Computed values

crystal, case, method, remark, result
H at an interstitial site in amorphous In-Ga-Zn oxide (In:Ga:Zn = 3:1:1 at. ratio), average over samples, HSE06 (relaxed in HSE06) + transition-state theory with r²SCAN prefactors, "a learned potential made the glass; the activation energy is too high, to judge by measurements", "log10 of the effective defect diffusivity in cm²/s at 100 °C, Fermi level at the conduction band minimum, including trapping at charge -1 -18.0"
H interstitial in amorphous InGaZnO4 (cooling rate 270 K/ps), average over samples, HSE06 + transition-state theory with r²SCAN prefactors, "a learned potential made the glass; the activation energy is too high, to judge by measurements", log10 of the defect diffusion coefficient in cm²/s for charge state +1 at 100 °C -18.7
H at an interstitial site in amorphous In-Al-Zn oxide (In:Al:Zn = 3:1:2 at. ratio), "simulation cell of 154 atoms, sample ID 4", r²SCAN + transition-state theory, "a learned potential made the glass; the activation energy is too high, to judge by measurements on In-Ga-Zn oxides", log10 of the defect diffusion coefficient in cm²/s for charge state +1 at 100 °C -20.7; log10 of the defect diffusion coefficient in cm²/s for charge state +1 at 200 °C -16.9; log10 of the defect diffusion coefficient in cm²/s for charge state +1 at 300 °C -14.4; log10 of the defect diffusion coefficient in cm²/s for charge state +1 at 400 °C -12.6
"hydrogen interstitial defect in a-Ga-Zn-O, Ga/Zn = 5/1", "simulation cell of 174 atoms, sample ID 6", r²SCAN + transition-state theory, "a learned potential made the glass; the activation energy is too high, to judge by measurements", "log10 of the effective defect diffusivity in cm²/s at 100 °C, Fermi level at the conduction band minimum, including trapping at charge -1 -23.3"
interstitial H in amorphous In-Zn oxide (In:Zn = 5:1), 174-atom sample no. 7, DD-PBE0 + transition-state theory with r²SCAN prefactors, "a learned potential made the glass; the activation energy is too high, to judge by measurements", log10 of the defect diffusion coefficient in cm²/s for charge state +1 at 300 °C -11.5; log10 of the defect diffusion coefficient in cm²/s for charge state +1 at 400 °C -10.1
V_O in a-Ga2O3, "simulation cell of 180 atoms, sample ID 5", r²SCAN + transition-state theory, a learned potential made the glass; not checked against measurements, "log10 of the effective defect diffusivity in cm²/s at 100 °C, Fermi level at the conduction band minimum, including trapping at charge 0 -26.1; log10 of the effective defect diffusivity in cm²/s at 200 °C, Fermi level at the conduction band minimum, including trapping at charge 0 -20.5; log10 of the effective defect diffusivity in cm²/s at 300 °C, Fermi level at the conduction band minimum, including trapping at charge 0 -16.9; log10 of the effective defect diffusivity in cm²/s at 400 °C, Fermi level at the conduction band minimum, including trapping at charge 0 -14.4"
H at an interstitial site in amorphous In-Ga-Zn oxide (In:Ga:Zn = 5:1:3 at. ratio), average over samples, HSE06 (relaxed in HSE06) + transition-state theory with r²SCAN prefactors, "a learned potential made the glass; the activation energy is too high, to judge by measurements", "log10 of the effective defect diffusivity in cm²/s at 100 °C, Fermi level at the conduction band minimum, including trapping at charge -1 -19.0; log10 of the effective defect diffusivity in cm²/s at 200 °C, Fermi level at the conduction band minimum, including trapping at charge -1 -15.2; log10 of the effective defect diffusivity in cm²/s at 300 °C, Fermi level at the conduction band minimum, including trapping at charge -1 -12.8"
H at an interstitial site in amorphous In-Si-Zn oxide (In:Si:Zn = 3:1:2 at. ratio), "simulation cell of 145 atoms, sample ID 3", DD-PBE0 + transition-state theory with r²SCAN prefactors, "a learned potential made the glass; the activation energy is too high, to judge by measurements on In-Ga-Zn oxides", log10 of the defect diffusion coefficient in cm²/s for charge state +1 at 100 °C -17.0; log10 of the defect diffusion coefficient in cm²/s for charge state +1 at 200 °C -13.9; log10 of the defect diffusion coefficient in cm²/s for charge state +1 at 300 °C -11.8; log10 of the defect diffusion coefficient in cm²/s for charge state +1 at 400 °C -10.3
interstitial H in amorphous In-Ga oxide (In:Ga = 3:1), 180-atom sample no. 8, HISS + transition-state theory with r²SCAN prefactors, "a learned potential made the glass; the activation energy is too high, to judge by measurements", log10 of the defect diffusion coefficient in cm²/s for charge state +1 at 100 °C -22.4; log10 of the defect diffusion coefficient in cm²/s for charge state +1 at 200 °C -18.0
H at an interstitial site in amorphous In-Ga-Zn oxide (In:Ga:Zn = 1:1:2 at. ratio), "simulation cell of 162 atoms, sample ID 4", HISS + transition-state theory with r²SCAN prefactors, "a learned potential made the glass; the activation energy is too high, to judge by measurements", "log10 of the effective defect diffusivity in cm²/s at 400 °C, Fermi level at the conduction band minimum, including trapping at charge -1 -12.7"
"hydrogen interstitial defect in a-In-W-O, In/W = 5/1", "simulation cell of 165 atoms, sample ID 3", DD-PBE0 + transition-state theory with r²SCAN prefactors, "a learned potential made the glass; the activation energy is too high, to judge by measurements on In-Ga-Zn oxides", "log10 of the effective defect diffusivity in cm²/s at 100 °C, Fermi level at the conduction band minimum, including trapping at charge -1 -24.1; log10 of the effective defect diffusivity in cm²/s at 200 °C, Fermi level at the conduction band minimum, including trapping at charge -1 -19.2; log10 of the effective defect diffusivity in cm²/s at 300 °C, Fermi level at the conduction band minimum, including trapping at charge -1 -15.9; log10 of the effective defect diffusivity in cm²/s at 400 °C, Fermi level at the conduction band minimum, including trapping at charge -1 -13.7"
"hydrogen interstitial defect in a-In-Zn-O, In/Zn = 1/1", "simulation cell of 162 atoms, sample ID 3", HSE06 (relaxed in HSE06) + transition-state theory with r²SCAN prefactors, "a learned potential made the glass; the activation energy is too high, to judge by measurements", log10 of the defect diffusion coefficient in cm²/s for charge state +1 at 100 °C -15.6; log10 of the defect diffusion coefficient in cm²/s for charge state +1 at 200 °C -12.6
interstitial H in amorphous Sn-Zn oxide (Sn:Zn = 1:2), 154-atom sample no. 3, HISS + transition-state theory with r²SCAN prefactors, "a learned potential made the glass; the activation energy is too high, to judge by measurements on In-Ga-Zn oxides", log10 of the defect diffusion coefficient in cm²/s for charge state +1 at 100 °C -19.8; log10 of the defect diffusion coefficient in cm²/s for charge state +1 at 200 °C -15.9; log10 of the defect diffusion coefficient in cm²/s for charge state +1 at 300 °C -13.3; log10 of the defect diffusion coefficient in cm²/s for charge state +1 at 400 °C -11.5
"hydrogen interstitial defect in a-Ga-Zn-O, Ga/Zn = 2/1", "simulation cell of 168 atoms, sample ID 7", DD-PBE0 + transition-state theory with r²SCAN prefactors, "a learned potential made the glass; the activation energy is too high, to judge by measurements", "log10 of the effective defect diffusivity in cm²/s at 100 °C, Fermi level at the conduction band minimum, including trapping at charge -1 -25.5; log10 of the effective defect diffusivity in cm²/s at 200 °C, Fermi level at the conduction band minimum, including trapping at charge -1 -20.7; log10 of the effective defect diffusivity in cm²/s at 300 °C, Fermi level at the conduction band minimum, including trapping at charge -1 -17.5; log10 of the effective defect diffusivity in cm²/s at 400 °C, Fermi level at the conduction band minimum, including trapping at charge -1 -15.3"
interstitial H in amorphous In-Ga-Zn oxide (In:Ga:Zn = 2:1:1), 171-atom sample no. 8, r²SCAN + transition-state theory, "a learned potential made the glass; the activation energy is too high, to judge by measurements", log10 of the defect diffusion coefficient in cm²/s for charge state +1 at 100 °C -21.0
"hydrogen interstitial defect in a-Sn-Zn-O, Sn/Zn = 1/1", "simulation cell of 155 atoms, sample ID 5", DD-PBE0 + transition-state theory with r²SCAN prefactors, "a learned potential made the glass; the activation energy is too high, to judge by measurements on In-Ga-Zn oxides", log10 of the defect diffusion coefficient in cm²/s for charge state +1 at 100 °C -17.7; log10 of the defect diffusion coefficient in cm²/s for charge state +1 at 200 °C -14.4; log10 of the defect diffusion coefficient in cm²/s for charge state +1 at 300 °C -12.2; log10 of the defect diffusion coefficient in cm²/s for charge state +1 at 400 °C -10.6
V_O in amorphous Ga-Zn-O (Ga:Zn = 1:5 at. ratio), "simulation cell of 150 atoms, sample ID 1", HSE06 (relaxed in HSE06) + transition-state theory with r²SCAN prefactors, a learned potential made the glass; not checked against measurements, "log10 of the effective defect diffusivity in cm²/s at 100 °C, Fermi level at the conduction band minimum, including trapping at charge 0 -20.8; log10 of the effective defect diffusivity in cm²/s at 200 °C, Fermi level at the conduction band minimum, including trapping at charge 0 -16.7; log10 of the effective defect diffusivity in cm²/s at 300 °C, Fermi level at the conduction band minimum, including trapping at charge 0 -14.1; log10 of the effective defect diffusivity in cm²/s at 400 °C, Fermi level at the conduction band minimum, including trapping at charge 0 -12.2"